Crystal & System & Functional & Bond distance of the new Si–F bond in the final state [Å] & Bond distance of the new Si–H bond in the final state [Å] \\
\hline
silicon (100)-(2×1) with a single hydrogen on each dimer atom & etch step (*O)(*Si)(*SiH)SiF + HF(g) → (*O)(*Si)SiF2 + *SiH2 (HF breaking the Si-Si dimer bond; O inserted in one of its back bonds), 1.18 nm^2 surface supercell & r²SCAN+rVV10 & 1.59 & 1.48 \\